{"compound": "Sn_Ga point defect close to the interface of amorphous HfO2 on amorphous InGa3Zn2O8", "system": "d = 0.4 Å from interface 2 into a-InGa3Zn2O8, local coordination 4 × O", "method": "TASK", "remark": "one site in one model; the glass itself may hold the carrier; not converged with the cell's size; the same calculation in HSE06 missed its lab check", "trap energy ET − EV for the +1/-1 transition, with respect to the a-InGa3Zn2O8 valence band [eV]": 2.65}